DFT results

alpha-quartz SiO2 [P3221], Zr on Si's site next to interstitial H, net spin 1 μB at charge 0 and 0 μB at charge -1, in a metastable form at charge 0 by hybrid DFT (HSE06) (remark: one charge is never the lowest (negative U); one vibration describes it poorly; such values missed their lab check) -> S (q = 0, from the q = -1 geometry) 61, effective phonon frequency ħΩ for charge state 0 in the 0/-1 configuration coordinate diagram 31 meV, S (q = -1, from the q = 0 geometry) 50, effective phonon frequency ħΩ for charge state -1 in the 0/-1 configuration coordinate diagram 60 meV, 0 K emission peak width (FWHM) for capture of a VBM hole by the -1 charge state 0.66 eV